Simulation summary

Calculations on PSbSe$_2$Y$_4$ (P2/m) with r²SCAN+rVV10 yield a Fermi-level density of states of 0.37 per eV per atom.
Calculations on Au$_6$CaLa$_2$ (P6/mmm) with r²SCAN yield a La quadrupolar coupling magnitude of 15.4 MHz and a highest ν$_{NQR}$(La) of 3.29 MHz.
With r²SCAN+U, we obtain for MnO$_{11}$P$_4$ (P$\bar{1}$) a Mn 3d orbital occupancy per atom of 5.1, a centroid of the occupied Mn 3d PDOS (E$_{VBM}$ = 0) of -1.81 eV, a P 3p orbital occupancy per atom of 1.0, a centroid of the occupied P 3p PDOS (E$_{VBM}$ = 0) of -7.36 eV, an O 2p orbital occupancy per atom of 4.8 and a centroid of the occupied O 2p PDOS (E$_{VBM}$ = 0) of -4.79 eV.
Calculations on C$_{13}$H$_{12}$F$_3$IN$_2$ (P$\bar{1}$) with r²SCAN+rVV10 yield an energy spacing of the two uppermost valence bands of 0.06 eV.